DFT results

Na2Pb2Ge2O7 (P-3) by r²SCAN → electric field gradient V_zz at Na 0.27 ×10²¹ V/m², (V_xx − V_yy)/V_zz at the Na site 0.00, absolute value of eQV_zz/h at the sodium nucleus 0.690 MHz, highest ν_NQR(Na) 0.345 MHz, electric field gradient V_zz at Pb -38.2 ×10²¹ V/m², (V_xx − V_yy)/V_zz at the Pb site 0.00